Calculated properties

Compound & Space group & Functional & Remark & Bulk over shear modulus & Longitudinal sound speed [km/s] & Transverse sound speed [km/s] & Mean sound speed [km/s] & Debye temperature [K] & Minimum lattice thermal conductivity [W/(m K)] \\
\hline
tetragonal Mg2B25 & P-4n2, #118 & DFT (r2SCAN) & - & 1.04 & 13.5 & 8.77 & 9.62 & 1452 & 4.4 \\
Sc5Rh4In & P4/mmm & DFT (r2SCAN) & metallic, and in good metals electrons carry most of the heat & 3.44 & 4.30 & 1.97 & 2.22 & 253 & 0.67 \\
cubic Hf3Zn & Pm-3m, #221 & DFT (r2SCAN) & metallic, and in good metals electrons carry most of the heat & 1.92 & 3.81 & 2.11 & 2.36 & 259 & 0.61 \\
rhombohedral Cu2(SO4)3 & R-3, #148 & DFT (r2SCAN) & - & 1.54 & 5.66 & 3.34 & 3.70 & 479 & 1.3 \\
rhombohedral CaMg2Ag2Sn2 & R-3m, #166 & DFT (r2SCAN) & metallic, and in good metals electrons carry most of the heat & 1.81 & 3.95 & 2.23 & 2.48 & 259 & 0.58 \\
monoclinic SrVO3 & P21/m, #11 & r2SCAN+U & - & 2.03 & 5.87 & 3.20 & 3.57 & 430 & 1.1 \\
Ca2Zn4InGe3 & P-4m2 & DFT (r2SCAN) & metallic, and in good metals electrons carry most of the heat & 2.04 & 4.39 & 2.39 & 2.67 & 293 & 0.70 \\
Y2In3Si2 & C2/m & DFT (r2SCAN) & metallic, and in good metals electrons carry most of the heat & 1.64 & 4.62 & 2.68 & 2.97 & 314 & 0.70 \\